DFT results

ordered Ta<sub>0.5</sub>Nb<sub>0.5</sub>As<sub>0.5</sub>P<sub>0.5</sub> (space group Cm) / r²SCAN / formation energy from the elements: -0.89 eV per atom
TiCaF<sub>6</sub> (space group Fm-3m) / GGA-PBEsol / wavenumber of the lowest-lying optical phonon at the Brillouin zone centre (negative if imaginary): 21.14 cm^-1 / average high-frequency dielectric constant: 2.154 / directionally averaged long-wavelength refractive index: 1.468 / optical birefringence (extraordinary minus ordinary): 0.000
GaNi<sub>2</sub>Ti<sub>3</sub> (space group P4/mmm), on the lattice of Sc3Ni2Ga / BEEF-vdW / net magnetization: 0.38 Bohr magnetons per atom
La<sub>6</sub>As<sub>2</sub>SbBi<sub>3</sub> (space group C2/m), at 3 GPa / GGA-PBEsol (remark: without LO-TO splitting) / highest-frequency Γ mode without LO–TO splitting: 159 cm^-1
CsZnBiF6 (space group P312), -1.5% biaxial strain in the (10-10) plane / r²SCAN / lattice parameter c: 6.261 Å / crystallographic density D<sub>x</sub>: 4.653 g/cm³ / mean NN distance: 2.171 Å / minimum first-shell coordination distance d<sub>min</sub> of Zn: 2.037 Å / distance from zinc to the furthest atom in its first coordination sphere: 2.048 Å / ε<sub>zz</sub> (z normal to the (10-10) plane): 1.728 %
V<sub>2</sub>Ti (space group Fd-3m) / r2SCAN+rVV10 / average volume per atom: 14.8 Å³ per atom
ordered In<sub>0.5</sub>Ga<sub>0.5</sub>Sb (space group P3m1) / revTPSS / theoretical bandgap: 0.00 eV [experiment: In0.5Ga0.5Sb (alloy, F-43m): band gap 0.43 eV]
AlBN<sub>2</sub> (space group Pm), +2% uniaxial strain along [100], other dimensions held / GLLB-SC / theoretical smallest direct gap: 4.608 eV